PbSi7C2 (space group Cm, no. 8)
functional: MS1
density of states within about 0.4 eV of the Fermi level: 0.043 states/eV per atom

Ta2GaC MAX phase (space group P63/mmc)
functional: optB88-vdW
density of states within about 0.4 eV of the Fermi level: 0.360 states/eV per atom

aluminum (space group P31m, no. 157), neutral vacancy (V_Al) (site 1 of 4), 54-atom cell
functional: DFT-LDA
density of states within about 0.4 eV of the Fermi level: 0.443 states/eV per atom

ScFe6Ga6 (space group C2/m)
functional: DFT (PBEsol)
remark: doubtful: it relaxed to a cell whose proportions differ from the given one's by over 8%
density of states within about 0.4 eV of the Fermi level: 0.564 states/eV per atom
spin polarisation near the Fermi level: -25.02 %
largest spin moment on one atom: 1.863 μB

LaCo2B2 (space group I4/mmm, no. 139)
functional: TPSS
density of states within about 0.4 eV of the Fermi level: 0.441 states/eV per atom

TiPtAl (space group P6_3/mmc, no. 194), neutral aluminum on the titanium site (Al_Ti), 36-atom cell
functional: r2SCAN meta-GGA
density of states within about 0.4 eV of the Fermi level: 0.660 states/eV per atom

Sc4S (space group R-3m, no. 166), nitrogen replacing sulfur (N_S), 1 in 7
functional: HSE06 hybrid DFT
density of states within about 0.4 eV of the Fermi level: 0.925 states/eV per atom

In3AsSb2 (space group C2/m, no. 12), tin replacing antimony (Sn_Sb) (next to 5 In and 1 Sb), 1 in 8
functional: HSE06 hybrid DFT
density of states within about 0.4 eV of the Fermi level: 0.304 states/eV per atom

Mo2V2S5Te3 (space group Cm, no. 8)
functional: rVV10
density of states within about 0.4 eV of the Fermi level: 0.574 states/eV per atom

Ba2AgGa4Ge3 (space group P-4m2), neutral Ga-on-Ge antisite (5-fold site), 30-atom cell
functional: HSE06 hybrid DFT
density of states within about 0.4 eV of the Fermi level: 0.286 states/eV per atom

Ir3Cu (space group P4/mmm), neutral Ir-on-Cu antisite, 32-atom cell
functional: HSE06 hybrid DFT
density of states within about 0.4 eV of the Fermi level: 0.654 states/eV per atom

Ti3TaAl2C2 (space group P3m1, no. 156)
functional: rev-vdW-DF2
density of states within about 0.4 eV of the Fermi level: 0.380 states/eV per atom

TiCo2Ni3Al4 (space group P4mm, no. 99)
functional: AM05
density of states within about 0.4 eV of the Fermi level: 0.668 states/eV per atom

Ni4Cu4AlIn5 (space group Amm2, no. 38)
functional: HSE06 hybrid DFT
density of states within about 0.4 eV of the Fermi level: 0.265 states/eV per atom

Ca2MgPd4Sb3 (space group P-4m2, no. 115), strontium replacing calcium (Sr_Ca), 1 in 8
functional: r2SCAN meta-GGA
density of states within about 0.4 eV of the Fermi level: 0.438 states/eV per atom

SrMg6Sn2 (space group P4/mmm), Bi substituting for Sn, 1 in 8
functional: r2SCAN meta-GGA
remark: doubtful
density of states within about 0.4 eV of the Fermi level: 0.336 states/eV per atom